Ag on the Al site in sapphire (alumina) (charge state -1, total spin 1/2, approximate point group C1) was studied in HSE06 hybrid DFT, where its summed spin population Σρ(Ag) equals 0.54 electrons, its summed spin population Σρ(Al) equals 0.00 electrons and its summed spin population Σρ(O) equals 0.46 electrons.
Within DD-PBE0 on HSE06 geometries, Ag on the Zr site in monoclinic zirconia (charge state +2, total spin 1/2, approximate point group C1) (remark: a lower, rearranged state exists) is found to have a summed spin population Σρ(Ag) of 0.00 electrons, a summed spin population Σρ(O) of 1.04 electrons and a summed spin population Σρ(Zr) of -0.03 electrons.
Within r2SCAN on HSE06 geometries, Ag on Zn's site next to interstitial Li in wurtzite ZnO in P63mc (charge +1, spin 1/2, about Cs symmetry) is found to have a summed spin population Σρ(Ag) of 0.33 electrons, a summed spin population Σρ(Li) of 0.00 electrons, a summed spin population Σρ(O) of 0.61 electrons and a summed spin population Σρ(Zn) of 0.07 electrons.